Computed values

According to HSE06, Sr3Sc4O9 in No. 146 has an average volume per atom of 13.7 Å³ per atom.
According to r2SCAN, LaAuAl in No. 62 has a total magnetic moment per atom of 0.00 μ_B/atom.
At the r2SCAN+rVV10 level, LiZn2V3O8 in No. 12 shows a formation energy of -2.41 eV atom⁻¹.
At the the study of a defect (r2SCAN+rVV10, against HSE06's band edges) level, a Li interstitial defect in Bi2GeS4 in No. 166 shows a formation energy of the defect with the Fermi level at mid-gap, under growth conditions that favour it of 0.09 eV and a formation energy of the interstitial with the Fermi level at midgap, referenced to the pure element of -2.09 eV.